At the phonons alone in r²SCAN, at 300 K level, SmNiBN [No. 129] shows a r2SCAN electron mean free path at room temperature of 5.9 nm.